intermediate in the gas-phase ligand-exchange reaction MoHCl$_3$ + AlH$_3$ → MoH$_2$Cl$_2$ + AlH$_2$Cl, multiplicity = 3, bonds present: both old and new by ωB97X-D3(BJ) -> length of the Mo–Cl bond that is cleaved in the reaction 2.39 Å, MBO(Mo–Cl) for the bond broken during the reaction 0.66, length of the Al–H bond that is cleaved in the reaction 1.70 Å, MBO(Al–H) for the bond broken during the reaction 0.44, r(Mo–H) for the bond made in the reaction 1.81 Å, bond order (Mayer) of the Mo–H bond formed on going from reactants to products 0.48
aqueous [AsO2(C2O4)]³⁻, trigonal pyramidal, singlet, ligand bound by 1 carboxyl O; ligand, in any protonation state: oxalate by ωB97M-V/SMD//B3LYP-D4 with 12 explicit outer waters -> total IAO charge on the outer water molecules -0.94 e
monoclinic ZrO2 (P21/c), Ge on Zr's site next to N on O's site, charge +4, at a 3-fold site of O, C1 symmetry by RPBE at r2SCAN's lattice -> shortest N–O bond length at the defect 1.302 Å
the aqueous cleavage of the W-O bond of WO2(OH)-OWO2OH (a cluster model of WO3) by H3PO4, 2 further explicit waters, etchant at 1 mol/L, a path on which the metal first binds the new group by ωB97M-V/C-PCM//B3LYP-D4 (remark: this method missed its lab check; the metal has fewer neighbors than in many solids, so may react far more easily than its film; the metal may hold too few waters; ωB97M-V's barriers on metals are below measured ones; forms with a further bridge, which can be much lower, were left out) -> Gibbs free energy barrier at 25 °C (largest rise from the reactants or any preceding minimum, including off-path minima) 64.3 kJ/mol, log10 of the per-bond transition state theory rate in s⁻¹ at 25 °C in 1 M etchant 1.5
clean Ni(111), ordered monolayer of the phosphonic acid C11H23O3P (R-PO(OH)2 → RPO3H* + ½ H2, R = undec-10-enyl) by r2SCAN+rVV10 on rev-vdW-DF2 geometries (remark: not checked against measurements; a small difference, which magnifies errors) -> ΔE per added molecule (3.21 → 3.85 molecules/nm², ΔE < 0 favorable) -2.4 eV, ΔE per added molecule (3.85 → 4.81 molecules/nm², ΔE < 0 favorable) -2.9 eV
CH$_3$ adsorbed on Si-terminated IrSi(011) (b < a < c) precovered with 7.6 Si nm⁻², supercell area of 1.57 nm² by optB88-vdW//rev-vdW-DF2 (remark: the same calculation in rev-vdW-DF2 missed its lab check on clean surfaces) -> adsorption energy E$_{ads}$ (negative = bound) -2.75 eV, coverage-induced change in adsorption energy from the clean surface (positive if weaker) -0.10 eV
Ru/o-ZrO$_2$/Ru stack in short circuit ((111)-oriented Pca2_1 film, (0001)-oriented metal), 6 cation planes thick, hcp Ru strained to fit the film, abrupt single-domain model, polarization counted from cubic fluorite, polarized from bottom to top, with one O vacancy just under cation plane 3 from the bottom (by its place in the cubic fluorite), on a site that is fourfold in the bulk, one per 46 Å², neutral cell by r2SCAN+rVV10 (remark: not checked against measurements) -> nearest Zr-to-vacancy distance (relaxed) 2.14 Å, nearest O-to-vacancy distance (relaxed) 2.42 Å
an O vacancy near the interface of SiO2 on Si0.75Ge0.25(110) strained to Si, 2.4 Å into the amorphous SiO2 from interface 1, at a site bonded to 2 Si by r2SCAN (remark: one site in one model; shallow levels aren't counted) -> charge state stable throughout the band gap of Si$_{0.75}$Ge$_{0.25}$ 0.00 e